First-principles data

r²SCAN+rVV10 predicts that BiScS₃ (Pnma) has a formation energy from the elements of -1.32 eV per atom. DFT (r2SCAN) predicts that ZrSi (Cmcm) has a crystal density of 5.25 g/cm^3, a formation energy ΔEcp relative to the most competing phases of 178 meV/atom, a cohesive energy of the solid of 5.98 eV per atom and a total DOS at the Fermi energy of 0.37 per eV per atom. Experimentally, ZrSi (B27, Pnma) has a density of 5.69 g/cm³ (calculated from X-ray cell).